{"formula": "Ba4FeO5 (barium iron oxide)", "sg": "Immm, orthorhombic", "xc": "r2SCAN+U", "theoretical Eg (direct) [eV]": 1.45}
{"formula": "cubic double perovskite Sr2AlTaO6", "xc": "HSE06", "theoretical Eg (direct) [eV]": 5.27, "bandgap calculated with spin–orbit coupling (SOC) [eV]": 5.18, "ρ [g/cm3]": 6.76, "energy above the lowest-energy combination of other phases [meV per atom]": -38}
{"formula": "SrAlPbH (strontium aluminum lead hydride)", "sg": "P-3m1, trigonal", "xc": "r2SCANh", "theoretical Eg (direct) [eV]": 1.22, "ρ [g/cm3]": 5.78, "energy above the lowest-energy combination of other phases [meV per atom]": 15}
{"formula": "F1 Lu1 O2 Pb1", "sg": "P21/c, monoclinic", "xc": "HSE06", "theoretical Eg (direct) [eV]": 4.07}